Simulation summary

- rock-salt ZrN (Fm-3m, cubic): r²SCAN, quasi-harmonic to first order r²SCAN orientation-averaged coefficient of linear thermal expansion at 300 K 6.7 ppm/°C, mean linear CTE (300–1000 K, r2SCAN) 7.88 ppm/°C, mode-averaged Grüneisen parameter at 300 K calculated with the r²SCAN functional 1.87, (∂P/∂T)_V at 300 K (r2SCAN) 5.18 MPa/K [experimental value: linear thermal expansion coefficient 7.24 10⁻⁶/K (293 to 1373 K, 4.4% porosity)]
- HfTi3B8 (P6/mmm): r²SCAN, quasi-harmonic to first order r²SCAN orientation-averaged coefficient of linear thermal expansion at 300 K 5.2 ppm/°C, mean linear CTE (300–1000 K, r2SCAN) 7.16 ppm/°C, mode-averaged Grüneisen parameter at 300 K calculated with the r²SCAN functional 1.38, (∂P/∂T)_V at 300 K (r2SCAN) 3.88 MPa/K
- InGaS3 (Cmc21, orthorhombic): r²SCAN+rVV10, quasi-harmonic to first order r²SCAN orientation-averaged coefficient of linear thermal expansion at 300 K 9.8 ppm/°C, mean linear CTE (300–1000 K, r2SCAN) 10.4 ppm/°C, mode-averaged Grüneisen parameter at 300 K calculated with the r²SCAN functional 0.55, (∂P/∂T)_V at 300 K (r2SCAN) 0.92 MPa/K
- Sc2ZrN3 (I4/mmm): r²SCAN, quasi-harmonic to first order r²SCAN orientation-averaged coefficient of linear thermal expansion at 300 K 6.8 ppm/°C, mean linear CTE (300–1000 K, r2SCAN) 8.1 ppm/°C, mode-averaged Grüneisen parameter at 300 K calculated with the r²SCAN functional 1.68, (∂P/∂T)_V at 300 K (r2SCAN) 4.58 MPa/K
- Sc3SeS2 (P-3m1, trigonal): r²SCAN, quasi-harmonic to first order r²SCAN orientation-averaged coefficient of linear thermal expansion at 300 K 13.3 ppm/°C, mean linear CTE (300–1000 K, r2SCAN) 14.4 ppm/°C, mode-averaged Grüneisen parameter at 300 K calculated with the r²SCAN functional 1.86, (∂P/∂T)_V at 300 K (r2SCAN) 3.85 MPa/K
- La2Ga2Sn3 (C2/m, monoclinic): r²SCAN, quasi-harmonic to first order r²SCAN orientation-averaged coefficient of linear thermal expansion at 300 K 14.54 ppm/°C, mean linear CTE (300–1000 K, r2SCAN) 15.1 ppm/°C, mode-averaged Grüneisen parameter at 300 K calculated with the r²SCAN functional 1.52, (∂P/∂T)_V at 300 K (r2SCAN) 2.25 MPa/K
- Th2N2Te (I4/mmm, tetragonal): r²SCAN, quasi-harmonic to first order r²SCAN orientation-averaged coefficient of linear thermal expansion at 300 K 10.0 ppm/°C, mean linear CTE (300–1000 K, r2SCAN) 10.52 ppm/°C, mode-averaged Grüneisen parameter at 300 K calculated with the r²SCAN functional 1.51, (∂P/∂T)_V at 300 K (r2SCAN) 2.39 MPa/K
- SrNb2O4 (Pbcm, orthorhombic): r²SCAN, quasi-harmonic to first order r²SCAN orientation-averaged coefficient of linear thermal expansion at 300 K 6.2 ppm/°C, mean linear CTE (300–1000 K, r2SCAN) 7.3 ppm/°C, mode-averaged Grüneisen parameter at 300 K calculated with the r²SCAN functional 1.22, (∂P/∂T)_V at 300 K (r2SCAN) 2.87 MPa/K
- L12 YAl3: r²SCAN, quasi-harmonic to first order r²SCAN orientation-averaged coefficient of linear thermal expansion at 300 K 13.9 ppm/°C, mean linear CTE (300–1000 K, r2SCAN) 14.9 ppm/°C, mode-averaged Grüneisen parameter at 300 K calculated with the r²SCAN functional 1.681, (∂P/∂T)_V at 300 K (r2SCAN) 3.33 MPa/K
- Pd2Zn (Pnma, orthorhombic): r²SCAN, quasi-harmonic to first order r²SCAN orientation-averaged coefficient of linear thermal expansion at 300 K 13.77 ppm/°C, mean linear CTE (300–1000 K, r2SCAN) 14.2 ppm/°C, mode-averaged Grüneisen parameter at 300 K calculated with the r²SCAN functional 2.40, (∂P/∂T)_V at 300 K (r2SCAN) 6.66 MPa/K
- Heusler ScNi2Al: r²SCAN, quasi-harmonic to first order r²SCAN orientation-averaged coefficient of linear thermal expansion at 300 K 12.27 ppm/°C, mean linear CTE (300–1000 K, r2SCAN) 13.1 ppm/°C, mode-averaged Grüneisen parameter at 300 K calculated with the r²SCAN functional 1.83, (∂P/∂T)_V at 300 K (r2SCAN) 5.19 MPa/K
- Cs2Li2GeO4 (P-1, triclinic): r²SCAN, quasi-harmonic to first order r²SCAN orientation-averaged coefficient of linear thermal expansion at 300 K 18.7 ppm/°C, mode-averaged Grüneisen parameter at 300 K calculated with the r²SCAN functional 0.97, (∂P/∂T)_V at 300 K (r2SCAN) 1.90 MPa/K, linear thermal expansion coefficient along the a axis at 300 K (r2SCAN) 23.1 ppm/°C, r2SCAN b-axis CTE at 300 K 27.3 ppm/°C, axial thermal expansivity (1/c)(dc/dT) at 300 K from the r2SCAN meta-GGA 5.8 ppm/°C
- SmFe2Ge2 (I4/mmm): r²SCAN, quasi-harmonic to first order r²SCAN orientation-averaged coefficient of linear thermal expansion at 300 K 12.7 ppm/°C, mean linear CTE (300–1000 K, r2SCAN) 13.4 ppm/°C, mode-averaged Grüneisen parameter at 300 K calculated with the r²SCAN functional 1.80, (∂P/∂T)_V at 300 K (r2SCAN) 4.10 MPa/K
- Ti4InC2 (Cmcm, orthorhombic): r²SCAN, quasi-harmonic to first order r²SCAN orientation-averaged coefficient of linear thermal expansion at 300 K 7.4 ppm/°C, mean linear CTE (300–1000 K, r2SCAN) 8.55 ppm/°C, mode-averaged Grüneisen parameter at 300 K calculated with the r²SCAN functional 1.45, (∂P/∂T)_V at 300 K (r2SCAN) 3.54 MPa/K
- LiBa2Fe2N3 (C2/c, monoclinic): r²SCAN, quasi-harmonic to first order r²SCAN orientation-averaged coefficient of linear thermal expansion at 300 K 12.4 ppm/°C, mean linear CTE (300–1000 K, r2SCAN) 13.68 ppm/°C, mode-averaged Grüneisen parameter at 300 K calculated with the r²SCAN functional 1.23, (∂P/∂T)_V at 300 K (r2SCAN) 2.45 MPa/K